Computed values

| formula | symmetry | case | theory | remark | formation energy [eV] |
|---|---|---|---|---|---|
| RuOsTe$_{4}$ | P2/m | neutral Os self-interstitial (Os$_{i}$), 24-atom simulation cell, with respect to the elemental phases | DFT-LDA | doubtful: it includes the strain energy of another functional's geometry | 2.74 |
| Mg$_{3}$Pd$_{12}$Ag | P4/mmm | neutral Mg-site vacancy (V$_{Mg}$) (site 1 of 2), 32-atom simulation cell, with respect to the elemental phases | HSE | doubtful: it includes the strain energy of another functional's geometry | 3.56 |
| CaAuZnGa$_{2}$ | Imm2 | neutral Ga-site vacancy (V$_{Ga}$) (5-fold site), 25-atom simulation cell, with respect to the elemental phases | r2SCAN+SOC | doubtful: it includes the strain energy of another functional's geometry | 1.39 |
| CsBiNb2O7 | Pmc21 | neutral Cs vacancy, 44-atom cell, from the pure elements | MACE-MPA-0 (machine-learned potential) | - | 3.24 |